## AuZnInSe3 in Cm, P1 order with 57% unlike pairs
r²SCAN0 results
remark: doubtful: it includes the strain energy of another functional's geometry
energy relative to the ordered Cm structure: -18.87 meV/atom

## Ge4SeS3 in P1, #1
DFT (LDA) results
remark: doubtful: it includes the strain energy of another functional's geometry
energy relative to the ordered Cm structure: -0.952 meV/atom

## Sn2GeTeSe3 in P1, #1, ordered P1 structure with 42% unlike-atom pairs
BEEF-vdW results
remark: doubtful: it includes the strain energy of another functional's geometry
energy relative to the ordered Cm structure: -2.983 meV/atom

## Si2SSe3 in C2/m, #12, ordered C2/m structure with 50% unlike-atom pairs
HSEsol results
remark: doubtful: it includes the strain energy of another functional's geometry
energy relative to the ordered Cm structure: 0.124 meV/atom

## InCdLiTe2Se in P1, #1, ordered P1 structure with 56% unlike-atom pairs
DFT-r2SCAN results
energy relative to the ordered Cm structure: 12.38 meV/atom

## FeCo3Pd intermetallic in P1, #1, ordered variant in P1
DFT-r2SCAN results
remark: doubtful: it includes the strain energy of another functional's geometry
energy relative to the ordered Cm structure: -14.41 meV/atom

## Al4InAsPSb3 in P1, #1, ordered P1 structure with 80% unlike-atom pairs
DFT (LDA) results
remark: doubtful: it includes the strain energy of another functional's geometry
energy relative to the ordered Cm structure: -0.659 meV/atom

## Sn2S3Se in C2/m, #12
TPSS results
remark: doubtful: it includes the strain energy of another functional's geometry
energy relative to the ordered Cm structure: -2.356 meV/atom